{"compound": "C-type Y2O3", "system": "lead dopant on an yttrium site (Pb_Y) (site 1 of 2), 1 out of 16", "method": "DFT (r2SCAN)", "substitution energy [eV]": 7.73}
{"compound": "MgPb2S3", "space_group": "Immm", "system": "neutral S-on-Pb antisite, 30-atom cell", "method": "DFT (r2SCAN)", "mean outward shift of the defect site's first shell of neighbours [Å]": -0.051, "largest shift of a host atom [Å]": 0.568}
{"compound": "HfMoN2", "space_group": "P-6m2", "method": "optB88-vdW", "density of states within about 0.4 eV of the Fermi level [states/eV per atom]": 0.445}
{"compound": "Pt3Al2", "space_group": "P63/mmc", "method": "PET-OMat-S (machine-learned potential)", "volume [Å³ per atom]": 16.9}
{"compound": "Y6AsSe5", "space_group": "C2/m", "method": "PET-OMAD-S (machine-learned potential)", "remark": "without LO-TO splitting", "highest zone-center phonon frequency [cm⁻¹]": 219}
{"compound": "Au6AgIn3 intermetallic", "space_group": "P21/m", "system": "(010) face, 4.6-Å-thick slab", "method": "DFT-PBEsol", "work function [eV]": 4.55}
{"compound": "Ni2HfGe2 (nickel hafnium germanide)", "space_group": "P4/nmm", "system": "(100) face, 7.5-Å-thick slab", "method": "r2SCAN-L", "remark": "doubtful: it includes the strain energy of another functional's geometry", "surface energy [J/m²]": 1.48}
{"compound": "La2PTe", "space_group": "R3m", "method": "DFT (r2SCAN)", "lattice constant a [Å]": 4.317, "lattice constant c [Å]": 23.12, "density [g/cm³]": 5.826, "mean distance to the nearest neighbour [Å]": 3.063, "shortest distance between two atoms [Å]": 2.965}
{"compound": "AlIn4P3As2", "space_group": "Cm", "system": "germanium dopant on an arsenic site (Ge_As), 1 out of 6", "method": "DFT (r2SCAN)", "remark": "doubtful", "substitution energy [eV]": 1.72}
{"compound": "IrCo intermetallic", "space_group": "I41/amd", "system": "neutral iridium-site vacancy (V_Ir), 36-atom host supercell", "method": "BEEF-vdW", "remark": "doubtful", "net spin moment of the cell [μB]": 20.1}
{"compound": "MgLa2Ni3Sb4", "space_group": "P-4m2", "system": "neutral Sb interstitial, 30-atom cell, from the pure elements", "method": "DFT-PBEsol", "formation energy [eV]": 2.65}
{"compound": "Cr2Nb2C3Si", "space_group": "P3m1", "system": "Mn substituting for Cr (site 2 of 4), 8.33% Mn", "method": "DFT (r2SCAN)", "density of states within about 0.4 eV of the Fermi level [states/eV per atom]": 0.413, "spin polarisation near the Fermi level [%]": 20.19, "net spin moment of the cell [μB]": 26.74, "largest spin moment on one atom [μB]": 3.013}